V_O defect in the interface region of HfO2 on GaAs(110), 2.0 Å into the amorphous HfO2 from interface 1, the upper (110) face of GaAs against HfO2, at a site bonded to 3 Hf by HISS (remark: one site in one model; a lower structure may be missing; the same calculation in HSE06 missed its lab check) => transition level above valence band of GaAs (+2/+1) 0.37 eV
V_As–H complex near the interface of Al2O3 with As-terminated GaAs(001), 0.7 Å into the GaAs from interface 1, the upper As-terminated (001) face of GaAs against Al2O3 by TASK (remark: one site in one model; a metastable level in HSE06; its depth differs with its charge; the same calculation in HSE06 missed its lab check) => transition level above valence band of GaAs (+2/+1) 0.32 eV